First-principles data

HISS gives V_O near the SiO2/Si0.75Ge0.25(001) interface, Si0.75Ge0.25 strained to Si (2.0 Å into the amorphous SiO2 from interface 1, total charge 0, reaction: Si-Si + H2 → Si-H + H-Si) (remark: one path at one site in one model; may include a change elsewhere in the stack; the reactants have a lower arrangement; not checked against measurements) an energy of the initial state with respect to the neutral site plus free H2 of 0.23 eV.